zinc-blende GaAs (space group F-43m), As on Ga's site next to Sn on Ga's site, charge 0, spin 1/2, about Cs symmetry, nucleus: As with 4 Ga at 2.44 to 2.45 Å, 5.57 Å from the atom with the most spin, mean of 2 alike by r2SCAN on HSE06 geometries (remark: the isotropic part lacks core polarization; in a test radical the isotropic part was over 25% off the all-electron value) -> isotropic ⁷⁵As hyperfine coupling a 52.6 MHz, axial ⁷⁵As hyperfine coupling b (A∥ = a + 2b) 4.16 MHz